Calculated properties

berlinite (aluminum phosphate)
functional: r2SCAN+rVV10
lowest Γ-point optical vibrational wavenumber: 56 1/cm
wavenumber of the highest vibrational mode at the Brillouin zone center with TO–LO splitting: 1243 1/cm

lithium fluoride
functional: r2SCAN+rVV10
lowest Γ-point optical vibrational wavenumber: 331 1/cm
wavenumber of the highest vibrational mode at the Brillouin zone center with TO–LO splitting: 667 1/cm

CsGaTe2 in C2/c
functional: r2SCAN+rVV10
lowest Γ-point optical vibrational wavenumber: 20 1/cm
wavenumber of the highest vibrational mode at the Brillouin zone center with TO–LO splitting: 234 1/cm

tetragonal YBiO<sub>2</sub>Cl<sub>2</sub> in P4/nmm, tetragonal
functional: r2SCAN+D4
lowest Γ-point optical vibrational wavenumber: 29 1/cm
wavenumber of the highest vibrational mode at the Brillouin zone center with TO–LO splitting: 563 1/cm
lowest principal static relative permittivity: 10.74

orthorhombic CaI<sub>3</sub>(SCN) in Pmn2<sub>1</sub>, orthorhombic
functional: r2SCAN+rVV10
lowest Γ-point optical vibrational wavenumber: 28 1/cm
wavenumber of the highest vibrational mode at the Brillouin zone center with TO–LO splitting: 2189 1/cm

monoclinic CsPbClF<sub>2</sub> in Cm, monoclinic
functional: r2SCAN+rVV10
lowest Γ-point optical vibrational wavenumber: 60 1/cm
wavenumber of the highest vibrational mode at the Brillouin zone center with TO–LO splitting: 319 1/cm
mean polar phonon frequency: 106 1/cm

SbSBr in Pnma
functional: r2SCAN+rVV10
lowest Γ-point optical vibrational wavenumber: 24 1/cm
ω<sub>max</sub>(Γ) without LO-TO splitting: 326 1/cm

Na2O2 in Pa-3
functional: r2SCAN+rVV10
lowest Γ-point optical vibrational wavenumber: -111 1/cm
wavenumber of the highest vibrational mode at the Brillouin zone center with TO–LO splitting: 892 1/cm

monoclinic lead chloride iodide in C2/m, monoclinic
functional: r2SCAN+rVV10
lowest Γ-point optical vibrational wavenumber: 28 1/cm
wavenumber of the highest vibrational mode at the Brillouin zone center with TO–LO splitting: 214 1/cm
lowest principal static relative permittivity: 18.66

rhombohedral potassium lanthanum sulfide in R-3m, rhombohedral
functional: r2SCAN+rVV10
lowest Γ-point optical vibrational wavenumber: 101 1/cm
wavenumber of the highest vibrational mode at the Brillouin zone center with TO–LO splitting: 294 1/cm
lowest polar phonon frequency: 158 1/cm
birefringence in the static limit: 1.02

MgSn(BO3)2 in R-3
functional: r2SCAN+rVV10
lowest Γ-point optical vibrational wavenumber: 217 1/cm
wavenumber of the highest vibrational mode at the Brillouin zone center with TO–LO splitting: 1416 1/cm

rock-salt ZrN in Fm-3m
functional: r2SCAN
lowest Γ-point optical vibrational wavenumber: 488 1/cm
ω<sub>max</sub>(Γ) without LO-TO splitting: 488 1/cm

smirnite (Bi<sub>2</sub>O<sub>2</sub>(TeO<sub>3</sub>))
functional: r2SCAN+rVV10
lowest Γ-point optical vibrational wavenumber: 31 1/cm
wavenumber of the highest vibrational mode at the Brillouin zone center with TO–LO splitting: 767 1/cm
lowest principal static relative permittivity: 17.00

orthorhombic NaCaSb in Pnma, orthorhombic
functional: r2SCAN+rVV10
lowest Γ-point optical vibrational wavenumber: 63 1/cm
wavenumber of the highest vibrational mode at the Brillouin zone center with TO–LO splitting: 219 1/cm

rhombohedral TlLuS<sub>2</sub> in R-3m, rhombohedral
functional: r2SCAN+rVV10
lowest Γ-point optical vibrational wavenumber: 44 1/cm
wavenumber of the highest vibrational mode at the Brillouin zone center with TO–LO splitting: 295 1/cm
mean polar phonon frequency: 82 1/cm

Rb2HfAs2 in Ibam
functional: r2SCAN+rVV10
lowest Γ-point optical vibrational wavenumber: 49 1/cm
wavenumber of the highest vibrational mode at the Brillouin zone center with TO–LO splitting: 240 1/cm

β-KBiP2Se6
functional: r2SCAN+rVV10
lowest Γ-point optical vibrational wavenumber: 25 1/cm
wavenumber of the highest vibrational mode at the Brillouin zone center with TO–LO splitting: 523 1/cm
mean polar phonon frequency: 41 1/cm

rhombohedral Bi<sub>13</sub>O<sub>20</sub> in R3, rhombohedral
functional: r2SCAN+rVV10
lowest Γ-point optical vibrational wavenumber: 32 1/cm
wavenumber of the highest vibrational mode at the Brillouin zone center with TO–LO splitting: 646 1/cm
mean polar phonon frequency: 84 1/cm

monoclinic Li<sub>2</sub>AgBiBr<sub>6</sub> in C2, monoclinic
functional: r2SCAN+rVV10
lowest Γ-point optical vibrational wavenumber: 47 1/cm
wavenumber of the highest vibrational mode at the Brillouin zone center with TO–LO splitting: 269 1/cm

triclinic CsGeTaS<sub>5</sub> in P1, triclinic
functional: r2SCAN+rVV10
lowest Γ-point optical vibrational wavenumber: 39 1/cm
wavenumber of the highest vibrational mode at the Brillouin zone center with TO–LO splitting: 449 1/cm

hexagonal AcGa<sub>2</sub> in P6/mmm, hexagonal
functional: r2SCAN
lowest Γ-point optical vibrational wavenumber: 71 1/cm
ω<sub>max</sub>(Γ) without LO-TO splitting: 230 1/cm

tetragonal Rb<sub>3</sub>NbTe<sub>4</sub> in P-42<sub>1</sub>c, tetragonal
functional: r2SCAN+rVV10
lowest Γ-point optical vibrational wavenumber: 8 1/cm
wavenumber of the highest vibrational mode at the Brillouin zone center with TO–LO splitting: 264 1/cm

triclinic Na<sub>3</sub>SrB<sub>5</sub>O<sub>10</sub> in P-1, triclinic
functional: r2SCAN+rVV10
lowest Γ-point optical vibrational wavenumber: 53 1/cm
wavenumber of the highest vibrational mode at the Brillouin zone center with TO–LO splitting: 1526 1/cm

PbNi(CN)4 in P2/c
functional: r2SCAN+rVV10
lowest Γ-point optical vibrational wavenumber: 26 1/cm
wavenumber of the highest vibrational mode at the Brillouin zone center with TO–LO splitting: 2217 1/cm

triclinic Si<sub>5</sub>B<sub>2</sub>O<sub>13</sub> in P1, triclinic
functional: r2SCAN+rVV10
lowest Γ-point optical vibrational wavenumber: 79 1/cm
wavenumber of the highest vibrational mode at the Brillouin zone center with TO–LO splitting: 1484 1/cm

cubic Mg<sub>7</sub>Si<sub>3</sub>O<sub>13</sub> in P-43n, cubic
functional: r2SCAN+rVV10
lowest Γ-point optical vibrational wavenumber: 97 1/cm
wavenumber of the highest vibrational mode at the Brillouin zone center with TO–LO splitting: 1020 1/cm

LiGeBO4 in P63
functional: r2SCAN+rVV10
lowest Γ-point optical vibrational wavenumber: 68 1/cm
wavenumber of the highest vibrational mode at the Brillouin zone center with TO–LO splitting: 1170 1/cm

tetragonal Na<sub>2</sub>BaUOS<sub>4</sub> in P4/mmm, tetragonal
functional: r2SCAN
lowest Γ-point optical vibrational wavenumber: -75 1/cm
ω<sub>max</sub>(Γ) without LO-TO splitting: 489 1/cm

LiYSb2 in P4/nmm
functional: r2SCAN
lowest Γ-point optical vibrational wavenumber: 55 1/cm
ω<sub>max</sub>(Γ) without LO-TO splitting: 360 1/cm

orthorhombic lithium zinc bromide in Pmn2<sub>1</sub>, orthorhombic
functional: r2SCAN+rVV10
lowest Γ-point optical vibrational wavenumber: 37 1/cm
wavenumber of the highest vibrational mode at the Brillouin zone center with TO–LO splitting: 371 1/cm
mean polar phonon frequency: 183 1/cm

monoclinic Na<sub>5</sub>Li<sub>2</sub>P<sub>5</sub>O<sub>16</sub> in C2/c, monoclinic
functional: r2SCAN+rVV10
lowest Γ-point optical vibrational wavenumber: -79 1/cm
wavenumber of the highest vibrational mode at the Brillouin zone center with TO–LO splitting: 1320 1/cm

rhombohedral potassium azide in R-3m, rhombohedral
functional: r2SCAN+rVV10
lowest Γ-point optical vibrational wavenumber: 126 1/cm
wavenumber of the highest vibrational mode at the Brillouin zone center with TO–LO splitting: 2233 1/cm